- HCl-dosed clean amorphous InGaZnO4, 1.7 HCl/nm², recoil ejection of Cl from the surface, T = 0 K, cell area A = 1.16 nm², outward recoil ⊥ surface, Cl bound to 1 surface Ga, height −0.61 Å relative to the topmost atom: r2SCAN molecular dynamics (remark: not checked against measurements; a learned potential made the glass) estimated residual outward kinetic energy of Cl after escape, for a recoil energy of 5.158 eV 0.14 eV, estimated residual outward kinetic energy of Cl after escape, for a recoil energy of 6.391 eV 1.59 eV